Simulation summary

1. orthorhombic Ti₂PbSrO₆ [Amm2, orthorhombic]: r²SCAN crystallographic density D_x 6.52 g/cc, energy relative to competing phases 6 meV/atom, cohesion energy 6.08 eV/atom
2. orthorhombic WVHf(001) surface [Imma, orthorhombic]: r²SCAN vacuum work function 3.70 eV
3. tetragonal Ni₂ZnO₄ [I4₁/a, tetragonal]: r²SCAN net magnetic moment μ 0.29 μB per atom
4. ilmenite-type cobalt titanate: r2SCAN+U bulk elastic modulus 194 GPa
5. trigonal Ga₂MoTi₃(101̄2) surface [P3̄m1, trigonal]: r²SCAN surface energy per unit area 2.20 J m-2
6. La2RuC4 [Ibam], (010) surface: r²SCAN surface energy per unit area 0.82 J m-2
7. triclinic MgCl₆(010) surface [P1̄, triclinic]: r²SCAN ionization potential 7.47 eV
8. tetragonal MoZnSr₂O₆: AFQMC on cohesion (with the RPA's size correction) atomisation energy per atom calculated with AFQMC 5.326 eV/atom, correlation fraction of the cohesive energy (E_coh^corr/E_coh) 46 %